DFT results

| compound | symmetry | case | functional | remark | result |
|---|---|---|---|---|---|
| Cs5AgBr4 | I4/mmm | (110) surface, 7.2 Å film | PBEsol+D3 | - | electron affinity 1.0 eV |
| Zr3RhCo2Ga3 | - | (10-10)-cut slab, slab thickness of about 12 Å, surface indexed in the ordered cell | optB88-vdW | - | work function 3.7 eV |
| WMnFeAl(1 1 0) surface | F-43m | 4.1 Å thin film | DFT (PBEsol) | - | surface energy 2.9 J/m2 |
| Mg2Au9 | P-1 | neutral Mg vacancy, 33-atom cell, Mg-rich | DFT (PBEsol) | - | formation energy 2.3 eV |
| TiMn3Ir2Al2 | P-4m2 | Co_Mn (14-fold site), 1 out of 12 | PBEsol+DMFT | - | largest lasting moment of a d shell in the paramagnet 2.778 μB; largest instantaneous moment of a d shell 3.113 μB |
| Ru7Rh5 | P3m1 | Fe substituting for Rh (site 4 of 5), 20% Fe | HISS | doubtful: the cells may be in different spin or electronic states, so their differences needn't come from the stated change | density of states within about 0.4 eV of the Fermi level 0.611 states/eV per atom; spin polarisation near the Fermi level 1.69 %; net spin moment of the cell 4.253 μB |
| PtNi4CuAl6 | P4mm | V_Ni⁰ (site 3 of 4), calculated in a cell of 24 atoms | mBEEF | - | density of states within about 0.4 eV of the Fermi level 0.340 states/eV per atom |
| Nb3Si2 | P4/mbm | (100) surface, 13.4 Å film | HSE06 hybrid DFT | - | density of states within about 0.2 eV of the Fermi level 0.435 states/eV per atom |
| Ta5Mo3 | I4mm | substitutional vanadium impurity at the Ta site (site 1 of 4), 1 out of 20 | HSE06 hybrid DFT | doubtful: it includes the strain energy of another functional's geometry | substitution energy 0.4 eV |
| Li4Tl2Al2Se3S5 | P1 | - | SCAN+rVV10 | doubtful: it includes the strain energy of another functional's geometry | formation energy -1.1 eV/atom |
| Mn3Cu4Ge2 | P-62m | - | SevenNet-0 (machine-learned potential) | - | bulk modulus 90 GPa |
| TiV3Mo4Pd4 | I4mm | - | r2SCAN meta-GGA | - | density 9.431 g/cm³; mean distance to the nearest neighbour 2.614 Å; lattice constant a 4.413 Å; lattice constant c 18.27 Å; mean distance from V to its 14 nearest neighbours 2.845 Å; mean distance from Ti to its 14 nearest neighbours 2.862 Å |